{"formula": "platinum dialuminide", "sg": "Fm-3m, #225", "case": "fluorite-type structure, in uniaxial strain normal to (100), lateral lattice held", "xc": "r²SCAN", "remark": "past the first instability in r2SCAN", "spacing of the Al-Al neighbours stretched most by the load at 27% strain in tension [angstrom]": 3.746, "spacing of the Al-Al neighbours stretched most by the load at 30% strain in tension [angstrom]": 3.834, "spacing of the Al-Al neighbours stretched most by the load at 33% strain in tension [angstrom]": 3.923, "spacing of the Al-Al neighbours stretched most by the load at 36% strain in tension [angstrom]": 4.011, "spacing of the Al-Al neighbours stretched most by the load at 39% strain in tension [angstrom]": 4.100, "spacing of the Al-Al neighbours stretched most by the load at 42% strain in tension [angstrom]": 4.188}
{"formula": "Σ9 (221)[1-10] symmetric tilt GB in fcc Al with substitutional Cd", "case": "one Cd atom per 0.48 nm² of boundary, pulled along its normal at 0 K with the lateral lattice held, 80-site bicrystal 5.6 Å across at its narrowest with boundaries 14 Å apart, strain counted from the clean bicrystal's length", "xc": "r²SCAN", "Al–Al separation of the most stretched neighbour pair at 0% strain [angstrom]": 2.82, "r_void (largest void, to the closest nucleus) at 0% applied strain [angstrom]": 2.2}